First-principles data

At the r²SCAN level, a free-standing 2D crystal of WSSe (uniaxial strain ε_xx = +2%, x ∥ shortest lattice vector) shows a lattice constant a of 3.314 Å, a lattice constant b of 5.588 Å, a mean distance to the nearest neighbour of 2.443 Å, a height between the outermost atoms of 3.413 Å, a shortest distance from S to its first shell of neighbours of 2.397 Å and a longest distance from S to its first shell of neighbours of 2.420 Å.
At the PBE+D3(BJ) level, AlB2N3 (Amm2) (at 3 GPa) shows a lattice constant a of 6.233 Å, a lattice constant b of 2.686 Å, a lattice constant c of 14.40 Å, a density of 2.496 g/cm³, a mean distance to the nearest neighbour of 1.541 Å and a shortest distance from N to its first shell of neighbours of 1.356 Å.
At the PBEsol level, Ba2HfZrP4 (P4mm) (+2% (001) biaxial strain) shows a lattice constant a of 4.959 Å, a lattice constant c of 9.223 Å, a density of 4.893 g/cm³, a mean distance to the nearest neighbour of 2.624 Å, a shortest distance from Zr to its first shell of neighbours of 2.398 Å and a longest distance from Zr to its first shell of neighbours of 2.597 Å.
According to PBEsol, Ta2NbN3 (P-6) has a lattice constant a of 5.184 Å, a lattice constant c of 2.895 Å, a density of 12.24 g/cm³, a mean distance to the nearest neighbour of 2.073 Å, a shortest distance from Nb to its first shell of neighbours of 2.165 Å and a longest distance from Nb to its first shell of neighbours of 2.165 Å.